DFT results

[r2SCAN meta-GGA] LaRhAuGe2 (P4/nmm): Fermi-surface variation of the superconducting energy gap Δ calculated with r2SCAN = 24 %, clean-limit coherence length (r2SCAN) = 240 nm, intrinsic London penetration depth calculated with r²SCAN = 53 nm, twice the first moment of the Eliashberg function α²F(ω) in r2SCAN = 119 meV², logarithmic average phonon frequency ω_log in r2SCAN = 10.7 meV
[r2SCAN meta-GGA] ZrTaC2 (R-3m): Fermi-surface variation of the superconducting energy gap Δ calculated with r2SCAN = 31 %, clean-limit coherence length (r2SCAN) = 168 nm, intrinsic London penetration depth calculated with r²SCAN = 40 nm, twice the first moment of the Eliashberg function α²F(ω) in r2SCAN = 1234 meV², logarithmic average phonon frequency ω_log in r2SCAN = 30.1 meV
[r2SCAN meta-GGA] sudburyite (palladium antimonide) (P63/mmc): Fermi-surface variation of the superconducting energy gap Δ calculated with r2SCAN = 81 %, clean-limit coherence length (r2SCAN) = 874 nm, intrinsic London penetration depth calculated with r²SCAN = 36 nm, twice the first moment of the Eliashberg function α²F(ω) in r2SCAN = 69 meV², logarithmic average phonon frequency ω_log in r2SCAN = 9.1 meV, thermodynamic critical field Hc at 0 K = 8 mT
[r2SCAN meta-GGA] ScHfN2 (R-3m): Fermi-surface variation of the superconducting energy gap Δ calculated with r2SCAN = 42 %, clean-limit coherence length (r2SCAN) = 712 nm, intrinsic London penetration depth calculated with r²SCAN = 35 nm, twice the first moment of the Eliashberg function α²F(ω) in r2SCAN = 978 meV², logarithmically averaged phonon energy ħω_log = 37.6 meV
[r2SCAN meta-GGA] Zr4BN3 (Pm-3m): Fermi-surface variation of the superconducting energy gap Δ calculated with r2SCAN = 62 %, coherence length ξ of the defect-free superconductor = 111 nm, intrinsic London penetration depth calculated with r²SCAN = 47 nm, twice the first moment of the Eliashberg function α²F(ω) in r2SCAN = 1065 meV², logarithmic average phonon frequency ω_log in r2SCAN = 31.1 meV
[r2SCAN meta-GGA] La5CoGa2 (Pbam): Fermi-surface variation of the superconducting energy gap Δ calculated with r2SCAN = 23 %, coherence length ξ of the defect-free superconductor = 32.3 nm, intrinsic London penetration depth calculated with r²SCAN = 147 nm, twice the first moment of the Eliashberg function α²F(ω) in r2SCAN = 75 meV², logarithmic average phonon frequency ω_log in r2SCAN = 6.1 meV
[r2SCAN meta-GGA] Zr2CO (C2/c): Fermi-surface variation of the superconducting energy gap Δ calculated with r2SCAN = 63 %, clean-limit coherence length (r2SCAN) = 224 nm, clean-limit London penetration depth = 49 nm, twice the first moment of the Eliashberg function α²F(ω) in r2SCAN = 782 meV², logarithmic average phonon frequency ω_log in r2SCAN = 30.6 meV
[r2SCAN meta-GGA] 1T-iridium ditelluride: Fermi-surface variation of the superconducting energy gap Δ calculated with r2SCAN = 31 %, clean-limit coherence length (r2SCAN) = 76 nm, intrinsic London penetration depth calculated with r²SCAN = 58 nm, twice the first moment of the Eliashberg function α²F(ω) in r2SCAN = 137 meV², logarithmically averaged phonon energy ħω_log = 9.2 meV
[r2SCAN meta-GGA] niobium tin carbide MAX phase: Fermi-surface variation of the superconducting energy gap Δ calculated with r2SCAN = 55 %, clean-limit coherence length (r2SCAN) = 566 nm, intrinsic London penetration depth calculated with r²SCAN = 43 nm, twice the first moment of the Eliashberg function α²F(ω) in r2SCAN = 534 meV², logarithmic average phonon frequency ω_log in r2SCAN = 22.7 meV, depairing critical current density in the clean limit = 9.46 MA/cm²
[r2SCAN meta-GGA] CsSrHg4 (P6/mmm): Fermi-surface variation of the superconducting energy gap Δ calculated with r2SCAN = 103 %, clean-limit coherence length (r2SCAN) = 580 nm, intrinsic London penetration depth calculated with r²SCAN = 79 nm, twice the first moment of the Eliashberg function α²F(ω) in r2SCAN = 18 meV², logarithmic average phonon frequency ω_log in r2SCAN = 4.1 meV, depairing critical current density in the clean limit = 2.77 MA/cm²
[r2SCAN meta-GGA] Sc2HfS4 (Cmmm): Fermi-surface variation of the superconducting energy gap Δ calculated with r2SCAN = 130 %, clean-limit coherence length (r2SCAN) = 114 nm, intrinsic London penetration depth calculated with r²SCAN = 61 nm, twice the first moment of the Eliashberg function α²F(ω) in r2SCAN = 271 meV², logarithmic average phonon frequency ω_log in r2SCAN = 13.2 meV, depairing critical current density in the clean limit = 24.1 MA/cm²
[r2SCAN meta-GGA] Nb3MoS8 (Pm): Fermi-surface variation of the superconducting energy gap Δ calculated with r2SCAN = 138 %, clean-limit coherence length (r2SCAN) = 7 nm, intrinsic London penetration depth calculated with r²SCAN = 153 nm, twice the first moment of the Eliashberg function α²F(ω) in r2SCAN = 514 meV², logarithmic average phonon frequency ω_log in r2SCAN = 13.2 meV
[r2SCAN meta-GGA] La12Co5Ru (C2/m): Fermi-surface variation of the superconducting energy gap Δ calculated with r2SCAN = 19 %, coherence length ξ of the defect-free superconductor = 24.1 nm, intrinsic London penetration depth calculated with r²SCAN = 112 nm, twice the first moment of the Eliashberg function α²F(ω) in r2SCAN = 58 meV², logarithmic average phonon frequency ω_log in r2SCAN = 3.9 meV
[r2SCAN meta-GGA] NaHg7 (Fm-3m): Fermi-surface variation of the superconducting energy gap Δ calculated with r2SCAN = 33 %, clean-limit coherence length (r2SCAN) = 327 nm, intrinsic London penetration depth calculated with r²SCAN = 61 nm, twice the first moment of the Eliashberg function α²F(ω) in r2SCAN = 16 meV², logarithmic average phonon frequency ω_log in r2SCAN = 2.9 meV
[r2SCAN meta-GGA] Ti5TaN6 (C2/m): Fermi-surface variation of the superconducting energy gap Δ calculated with r2SCAN = 33 %, clean-limit coherence length (r2SCAN) = 26 nm, clean-limit London penetration depth = 35 nm, twice the first moment of the Eliashberg function α²F(ω) in r2SCAN = 1290 meV², logarithmic average phonon frequency ω_log in r2SCAN = 27.5 meV
[r2SCAN meta-GGA] Zr3TiN4 (R-3m): Fermi-surface variation of the superconducting energy gap Δ calculated with r2SCAN = 34 %, clean-limit coherence length (r2SCAN) = 43 nm, intrinsic London penetration depth calculated with r²SCAN = 38 nm, twice the first moment of the Eliashberg function α²F(ω) in r2SCAN = 1166 meV², logarithmic average phonon frequency ω_log in r2SCAN = 29.1 meV
[r2SCAN meta-GGA] TiCu4Ag (F-43m): Fermi-surface variation of the superconducting energy gap Δ calculated with r2SCAN = 42 %, clean-limit coherence length (r2SCAN) = 53 nm, intrinsic London penetration depth calculated with r²SCAN = 69 nm, twice the first moment of the Eliashberg function α²F(ω) in r2SCAN = 235 meV², logarithmic average phonon frequency ω_log in r2SCAN = 17.2 meV
[r2SCAN meta-GGA] CaAgAs2 (Pnma): Fermi-surface variation of the superconducting energy gap Δ calculated with r2SCAN = 47 %, clean-limit coherence length (r2SCAN) = 163 nm, intrinsic London penetration depth calculated with r²SCAN = 89 nm, twice the first moment of the Eliashberg function α²F(ω) in r2SCAN = 120 meV², logarithmic average phonon frequency ω_log in r2SCAN = 11.2 meV
[r2SCAN meta-GGA] DyRuB2 (Pnma): Fermi-surface variation of the superconducting energy gap Δ calculated with r2SCAN = 48 %, coherence length ξ of the defect-free superconductor = 5.3 nm, intrinsic London penetration depth calculated with r²SCAN = 132 nm, twice the first moment of the Eliashberg function α²F(ω) in r2SCAN = 1532 meV², logarithmic average phonon frequency ω_log in r2SCAN = 24.5 meV
[r2SCAN meta-GGA] La2Au3In5 (Cmc21): Fermi-surface variation of the superconducting energy gap Δ calculated with r2SCAN = 70 %, clean-limit coherence length (r2SCAN) = 385 nm, intrinsic London penetration depth calculated with r²SCAN = 79 nm, twice the first moment of the Eliashberg function α²F(ω) in r2SCAN = 49 meV², logarithmic average phonon frequency ω_log in r2SCAN = 6.9 meV
[r2SCAN meta-GGA] Sc5AsSe4 (Immm): Fermi-surface variation of the superconducting energy gap Δ calculated with r2SCAN = 64 %, clean-limit coherence length (r2SCAN) = 168 nm, intrinsic London penetration depth calculated with r²SCAN = 48 nm, twice the first moment of the Eliashberg function α²F(ω) in r2SCAN = 192 meV², logarithmic average phonon frequency ω_log in r2SCAN = 15.4 meV
[r2SCAN meta-GGA] Ti8ON3 (C2/m): Fermi-surface variation of the superconducting energy gap Δ calculated with r2SCAN = 32 %, clean-limit coherence length (r2SCAN) = 19 nm, intrinsic London penetration depth calculated with r²SCAN = 80 nm, twice the first moment of the Eliashberg function α²F(ω) in r2SCAN = 899 meV², logarithmic average phonon frequency ω_log in r2SCAN = 25.8 meV
[r2SCAN meta-GGA] Ti4AlCO2 (P63/mmc): Fermi-surface variation of the superconducting energy gap Δ calculated with r2SCAN = 53 %, clean-limit coherence length (r2SCAN) = 79 nm, intrinsic London penetration depth calculated with r²SCAN = 83 nm, twice the first moment of the Eliashberg function α²F(ω) in r2SCAN = 903 meV², logarithmic average phonon frequency ω_log in r2SCAN = 34.8 meV
[r2SCAN meta-GGA] Ta7Ni6 (R-3m): Fermi-surface variation of the superconducting energy gap Δ calculated with r2SCAN = 60 %, clean-limit coherence length (r2SCAN) = 203 nm, clean-limit London penetration depth = 94 nm, twice the first moment of the Eliashberg function α²F(ω) in r2SCAN = 172 meV², logarithmic average phonon frequency ω_log in r2SCAN = 16.6 meV
[r2SCAN meta-GGA] Ti4SiN3 (P63/mmc): Fermi-surface variation of the superconducting energy gap Δ calculated with r2SCAN = 43 %, clean-limit coherence length (r2SCAN) = 54 nm, intrinsic London penetration depth calculated with r²SCAN = 58 nm, twice the first moment of the Eliashberg function α²F(ω) in r2SCAN = 1069 meV², logarithmic average phonon frequency ω_log in r2SCAN = 32.0 meV
[r2SCAN meta-GGA] Ti4N5 (I4/m): Fermi-surface variation of the superconducting energy gap Δ calculated with r2SCAN = 116 %, clean-limit coherence length (r2SCAN) = 22 nm, intrinsic London penetration depth calculated with r²SCAN = 79 nm, twice the first moment of the Eliashberg function α²F(ω) in r2SCAN = 1194 meV², logarithmic average phonon frequency ω_log in r2SCAN = 20.8 meV
[r2SCAN meta-GGA] RuZn6 (Fm-3m): Fermi-surface variation of the superconducting energy gap Δ calculated with r2SCAN = 86 %, clean-limit coherence length (r2SCAN) = 388 nm, intrinsic London penetration depth calculated with r²SCAN = 72 nm, twice the first moment of the Eliashberg function α²F(ω) in r2SCAN = 138 meV², logarithmic average phonon frequency ω_log in r2SCAN = 14.7 meV
[r2SCAN meta-GGA] SmPtGe (Pnma): Fermi-surface variation of the superconducting energy gap Δ calculated with r2SCAN = 47 %, clean-limit coherence length (r2SCAN) = 239 nm, intrinsic London penetration depth calculated with r²SCAN = 66 nm, twice the first moment of the Eliashberg function α²F(ω) in r2SCAN = 87 meV², logarithmically averaged phonon energy ħω_log = 10.4 meV
[r2SCAN meta-GGA] ThGeS (I4/mmm): Fermi-surface variation of the superconducting energy gap Δ calculated with r2SCAN = 145 %, clean-limit coherence length (r2SCAN) = 160 nm, intrinsic London penetration depth calculated with r²SCAN = 61 nm, λep⟨(ħω)²⟩ = 106.4 meV², logarithmic average phonon frequency ω_log in r2SCAN = 7.5 meV
[r2SCAN meta-GGA] ZrTaN (P4/nmm): Fermi-surface variation of the superconducting energy gap Δ calculated with r2SCAN = 176 %, clean-limit coherence length (r2SCAN) = 279 nm, intrinsic London penetration depth calculated with r²SCAN = 46 nm, twice the first moment of the Eliashberg function α²F(ω) in r2SCAN = 564 meV², logarithmic average phonon frequency ω_log in r2SCAN = 22.9 meV